Calculated properties

r2SCAN+rVV10 run on Ge2Te3 (C2), no spin finished: density = 5.19 g/cm³, cohesive energy = 3.15 eV/atom
DFT-r2SCAN run on MoSBr (F-43m, #216) finished: density = 5.48 g/cm³, energy above competing phases = -24 meV/atom, cohesive energy = 4.23 eV/atom
DFT-r2SCAN run on KUS3 (P63/mmc, #194) finished: density = 4.13 g/cm³, energy above competing phases = 44 meV/atom, cohesive energy = 4.63 eV/atom
DFT-r2SCAN run on AlSn2NbO6 (R3) finished: density = 4.66 g/cm³, cohesive energy = 5.72 eV/atom
DFT-r2SCAN run on Ta2Zn3Al14Ge (P4/nmm) finished: density = 5.32 g/cm³, energy above competing phases = 73 meV/atom, cohesive energy = 3.80 eV/atom, states at Fermi level = 0.27 per eV per atom
optB86b-vdW run on LiB6C8N6 (Pmm2, #25) finished: density = 2.33 g/cm³, energy above competing phases = 22 meV/atom, states at Fermi level = 0.06 per eV per atom
DFT-r2SCAN run on AgSi2P3 (Cmc21, #36) finished: density = 3.63 g/cm³, energy above competing phases = 242 meV/atom, cohesive energy = 3.64 eV/atom
r2SCAN+rVV10 run on Cs3Ga2Sb3 (P-62m, #189) finished: density = 4.62 g/cm³, energy above competing phases = 55 meV/atom, cohesive energy = 2.59 eV/atom
r2SCAN+U run on CaMg30TiO32 (P4/mmm, #123) finished: density = 3.63 g/cm³, energy above competing phases = 32 meV/atom
revTPSS run on NaAgSiS3 (Cc, #9) finished: density = 3.09 g/cm³
r2SCAN+rVV10 run on TlSb2O6 (P-31m, #162) finished: density = 7.21 g/cm³, energy above competing phases = 38 meV/atom, cohesive energy = 4.18 eV/atom, states at Fermi level = 0.27 per eV per atom
DFT-r2SCAN run on Li2In2AlGe2As (Cmc21, #36) finished: density = 4.76 g/cm³, energy above competing phases = 90 meV/atom, cohesive energy = 3.08 eV/atom
DFT-r2SCAN run on MnRuSn (Pnma, #62) finished: density = 9.28 g/cm³, energy above competing phases = 53 meV/atom, cohesive energy = 4.38 eV/atom, states at Fermi level = 0.53 per eV per atom
DFT-PBEsol run on TiV2C3 (P-3m1, #164) finished: density = 5.66 g/cm³, energy above competing phases = 38 meV/atom, states at Fermi level = 0.44 per eV per atom
DFT-r2SCAN run on WRe3 (P63/mmc, #194) finished: density = 20.47 g/cm³, cohesive energy = 7.49 eV/atom, states at Fermi level = 1.017 per eV per atom
DFT-PBEsol run on Hg2Mo2O7 (P-1) finished: density = 5.86 g/cm³, energy above competing phases = 37 meV/atom
revTPSS run on LaRu2B2 (Fddd, #70) finished: density = 8.09 g/cm³, states at Fermi level = 0.43 per eV per atom
DFT-r2SCAN run on BaSc2Si2O8 (R-3, #148) finished: density = 3.94 g/cm³, energy above competing phases = 107 meV/atom, cohesive energy = 6.59 eV/atom
r2SCAN+U run on layered lithium cobaltate (R-3m, #166) finished: density = 5.10 g/cm³, energy above competing phases = -58 meV/atom [experiment: density 5.05 g/cm³ (layered rhombohedral)]
r2SCAN+U run on TiVO3 (R-3) finished: density = 4.65 g/cm³, energy above competing phases = -29 meV/atom
DFT-r2SCAN run on Mn2Fe2AsS (Cmcm, #63) finished: density = 5.96 g/cm³, energy above competing phases = 57 meV/atom, cohesive energy = 4.07 eV/atom, states at Fermi level = 0.21 per eV per atom
r2SCAN+rVV10 run on Bi2Hg3O6 (R-3c, #167) finished: density = 8.20 g/cm³, energy above competing phases = 117 meV/atom, cohesive energy = 2.96 eV/atom
r2SCAN+rVV10 run on ZnB2Se4 (I-4, #82) finished: density = 5.18 g/cm³, energy above competing phases = 33 meV/atom, cohesive energy = 3.93 eV/atom
DFT-PBEsol run on PaAu2Sn (Fm-3m, #225) finished: density = 14.62 g/cm³, energy above competing phases = 0 meV/atom, states at Fermi level = 1.22 per eV per atom
DFT-r2SCAN run on HfAl3 (P4/mmm) finished: density = 6.37 g/cm³, energy above competing phases = -51 meV/atom, cohesive energy = 4.72 eV/atom, states at Fermi level = 0.25 per eV per atom [experiment: HfAl3 (I4/mmm): density 6.31 g/cm³ (X-ray)]
r2SCAN+rVV10 run on HfMo2O8 (hafnium molybdate) (R-3m, #166) finished: density = 3.85 g/cm³, cohesive energy = 6.28 eV/atom
r2SCAN+U run on Ag2Ni2Mn3FePd2(PO4)6 (C2, #5) finished: density = 4.83 g/cm³, energy above competing phases = 23 meV/atom
DFT-r2SCAN run on Ti3Ta4W12Ru4Os4Sn3 (Cmmm) finished: density = 16.05 g/cm³, energy above competing phases = 19 meV/atom, cohesive energy = 7.27 eV/atom, states at Fermi level = 0.26 per eV per atom
r2SCAN+rVV10 run on pyrochlore Sc2Si2O7 (Fd-3m) finished: density = 4.30 g/cm³, energy above competing phases = 40 meV/atom, cohesive energy = 6.90 eV/atom [experiment: density 4.28 g/cm³ (pyrochlore)]
DFT-r2SCAN run on Li4Al3NbO8 (P3m1, #156) finished: density = 4.02 g/cm³, energy above competing phases = 81 meV/atom, cohesive energy = 5.69 eV/atom
r2SCAN+rVV10 run on KNbSe2 (P63/mmc, #194) finished: density = 5.34 g/cm³, energy above competing phases = 10 meV/atom, cohesive energy = 4.47 eV/atom
DFT-r2SCAN run on MgZr2N3 (P-3m1, #164) finished: density = 5.92 g/cm³, energy above competing phases = 39 meV/atom, cohesive energy = 6.28 eV/atom, states at Fermi level = 0.18 per eV per atom